Simulation summary

HSE06 gives Ti3Ga in Pm-3n an electronic DOS in a window of about ±0.2 eV centered on the Fermi energy of 0.898 states/eV per atom. BEEF-vdW gives BaPdNiAl in R3m, No. 160 an electronic DOS in a window of about ±0.2 eV centered on the Fermi energy of 0.538 states/eV per atom and an avg. Fermi velocity v_F of 4.362 10⁵ m/s. optB88-vdW predicts that BaRhAs₂ in R3̄m, No. 166 has an electronic DOS in a window of about ±0.2 eV centered on the Fermi energy of 0.519 states/eV per atom and an avg. Fermi velocity v_F of 4.666 10⁵ m/s. PBEsol+SOC gives Co₇Al in Fm3̄m, No. 225 (ε = +1.5% along [001], all other strain components zero) an electronic DOS in a window of about ±0.2 eV centered on the Fermi energy of 1.410 states/eV per atom, a maximum spin magnetic moment on a single atom of 1.616 μ_B and a magnitude of the largest atomic orbital magnetic moment of 0.082 μ_B. GGA-PBEsol gives La₂NiP₂ in I4/mmm, No. 139 (under biaxial strain of -1.5% in the (100) plane) an electronic DOS in a window of about ±0.2 eV centered on the Fermi energy of 0.293 states/eV per atom, an elastic strain energy of 4.287 meV per atom and an avg. in-plane stress (+ = tension) of -1.951 GPa. GGA-PBEsol predicts that Nb3Au in Pm-3n (+3% biaxial strain in the (111) plane, other dimensions held) has an electronic DOS in a window of about ±0.2 eV centered on the Fermi energy of 1.482 states/eV per atom, an elastic strain energy of 39.04 meV per atom and an avg. in-plane stress (+ = tension) of 11.12 GPa. GGA-PBEsol gives YTiCu in P4/nmm, No. 129 (in the YScCu lattice) an electronic DOS in a window of about ±0.2 eV centered on the Fermi energy of 1.022 states/eV per atom, an electron spin polarization in an energy window around E_F of 8.47 % and a maximum spin magnetic moment on a single atom of 0.191 μ_B. HSE12 predicts that Co₃TlAl₂ in P4/mmm, No. 123 (in the Co₃GeAl₂ lattice) has an electronic DOS in a window of about ±0.2 eV centered on the Fermi energy of 0.159 states/eV per atom. GGA-PBEsol gives Pd (under biaxial strain of -1.5% in the (111) plane) an electronic DOS in a window of about ±0.2 eV centered on the Fermi energy of 2.114 states/eV per atom, an avg. Fermi velocity v_F of 3.080 10⁵ m/s, an orientationally averaged unscreened plasma frequency of 7.692 eV, an in-plane Drude plasma frequency of 7.929 eV, a c-axis unscreened plasma energy of 7.194 eV and a direction-averaged ρλ of 3.990 10⁻¹⁶ Ω m². Measurements on unstrained Pd (Fm-3m) find a plasma energy of 5.67 eV (from infrared Drude fit, optical) and a plasma energy of 6.5 eV (crystalline, Drude range up to 0.16 eV, damping 0.16 eV, optical). MS-B86bl predicts that Pt5GeSi3 in Amm2 (on the lattice of Pt5PdSi3) has an electronic DOS in a window of about ±0.2 eV centered on the Fermi energy of 0.337 states/eV per atom. r2SCAN+SOC predicts that LaTiPt₂Ga in I4̄m2, No. 119 has an electronic DOS in a window of about ±0.2 eV centered on the Fermi energy of 0.844 states/eV per atom. HSE06 gives CaPtAu₂ in P4/mmm, No. 123 an electronic DOS in a window of about ±0.2 eV centered on the Fermi energy of 0.137 states/eV per atom, a Hill shear modulus of 37.96 GPa, a Young's modulus E in the Hill approximation of 102.3 GPa, a single-crystal elastic constant C11 of 159.4 GPa, a single-crystal elastic constant C12 of 75.77 GPa and a single-crystal elastic constant C13 of 96.13 GPa. optB88-vdW predicts that SrPbP in P4/nmm, No. 129 (under 4.5 GPa) has an electronic DOS in a window of about ±0.2 eV centered on the Fermi energy of 0.259 states/eV per atom. MGGAC predicts that Zr₂Ti₃VO₂ in Imm2, No. 44 (uniaxial strain ∥ [010]: -3.6%) has an electronic DOS in a window of about ±0.2 eV centered on the Fermi energy of 0.560 states/eV per atom. BLYP gives K₂TiRuO₆ in Fm3̄m, No. 225 an electronic DOS in a window of about ±0.2 eV centered on the Fermi energy of 0.502 states/eV per atom. GGA-PBEsol predicts that TiIrPtFe in Pmmm, No. 47 has an electronic DOS in a window of about ±0.2 eV centered on the Fermi energy of 0.850 states/eV per atom, an avg. Fermi velocity v_F of 3.395 10⁵ m/s, an electron spin polarization in an energy window around E_F of -17.89 %, a Hill shear modulus of 133.2 GPa, a Young's modulus E in the Hill approximation of 332.2 GPa and a maximum spin magnetic moment on a single atom of 2.120 μ_B. LDA predicts that LiMoOsAl in F4̄3m, No. 216 has an electronic DOS in a window of about ±0.2 eV centered on the Fermi energy of 0.132 states/eV per atom. LDA gives DySBr in Pmmn, No. 59 an electronic DOS in a window of about ±0.2 eV centered on the Fermi energy of 5.294 states/eV per atom, an electron spin polarization in an energy window around E_F of -100 % and a maximum spin magnetic moment on a single atom of 4.803 μ_B. r²SCAN predicts that TaRu₃Ge₂ in P4/mmm, No. 123 has an electronic DOS in a window of about ±0.2 eV centered on the Fermi energy of 0.561 states/eV per atom. LDA (VWN) gives FeNi₂HgN in P4/mmm, No. 123 an electronic DOS in a window of about ±0.2 eV centered on the Fermi energy of 0.915 states/eV per atom, an electron spin polarization in an energy window around E_F of -36.34 % and a maximum spin magnetic moment on a single atom of 2.014 μ_B. r2SCAN+rVV10 predicts that NbMo₂Si₆ in C222, No. 21 (under biaxial strain of -1% in the (001) plane) has an electronic DOS in a window of about ±0.2 eV centered on the Fermi energy of 0.268 states/eV per atom, an elastic strain energy of 3.890 meV per atom and an avg. in-plane stress (+ = tension) of -4.731 GPa. r2SCAN+SOC predicts that ZrNbSiC in P6₃mc, No. 186 has an electronic DOS in a window of about ±0.2 eV centered on the Fermi energy of 0.510 states/eV per atom. sX-LDA gives ScZr₃ in Pmm2, No. 25 (in the YZr₃ lattice) (remark: doubtful: the average over energy may be far from the value at the Fermi level itself, and can even change the other way) an electronic DOS in a window of about ±0.2 eV centered on the Fermi energy of 0.777 states/eV per atom and an avg. Fermi velocity v_F of 3.014 10⁵ m/s. LDA gives Co2ZrGe2 in I4/mmm an electronic DOS in a window of about ±0.2 eV centered on the Fermi energy of 0.600 states/eV per atom, a Hill shear modulus of 93.68 GPa, a Young's modulus E in the Hill approximation of 241.0 GPa, a single-crystal elastic constant C11 of 287.9 GPa, a single-crystal elastic constant C12 of 130.8 GPa and a single-crystal elastic constant C13 of 136.4 GPa. HSE06+D3(BJ) gives KSi in P3m1 an electronic DOS in a window of about ±0.2 eV centered on the Fermi energy of 0.256 states/eV per atom and an avg. Fermi velocity v_F of 3.927 10⁵ m/s. GGA-PBEsol gives V₂Ir₃Al in P4/mmm, No. 123 an electronic DOS in a window of about ±0.2 eV centered on the Fermi energy of 0.772 states/eV per atom, a Hill shear modulus of 144.7 GPa, a Young's modulus E in the Hill approximation of 370.3 GPa, a single-crystal elastic constant C11 of 529.8 GPa, a single-crystal elastic constant C12 of 118.5 GPa and a single-crystal elastic constant C13 of 207.8 GPa. r²SCAN predicts that HfTiSe2Te2 in Pm (on the lattice of HfZrSe2Te2) has an electronic DOS in a window of about ±0.2 eV centered on the Fermi energy of 0.254 states/eV per atom. r²SCAN predicts that PtTeSe in P3m1, No. 156 has an electronic DOS in a window of about ±0.2 eV centered on the Fermi energy of 0.270 states/eV per atom, an avg. Fermi velocity v_F of 4.513 10⁵ m/s, an orientationally averaged unscreened plasma frequency of 2.473 eV, an in-plane Drude plasma frequency of 2.424 eV, a c-axis unscreened plasma energy of 2.569 eV and a direction-averaged ρλ of 38.17 10⁻¹⁶ Ω m². r²SCAN predicts that NbVAg8 in Cmmm has an electronic DOS in a window of about ±0.2 eV centered on the Fermi energy of 0.601 states/eV per atom. optB86b-vdW predicts that Pd₂NiRu₅ in I4/mmm, No. 139 has an electronic DOS in a window of about ±0.2 eV centered on the Fermi energy of 1.425 states/eV per atom. HSE03 gives Pb₂SiGe₃ in P3m1, No. 156 an electronic DOS in a window of about ±0.2 eV centered on the Fermi energy of 0.092 states/eV per atom. r²SCAN predicts that Rb₂AgBr₃Cl in Amm2, No. 38 has an electronic DOS in a window of about ±0.2 eV centered on the Fermi energy of 0.497 states/eV per atom.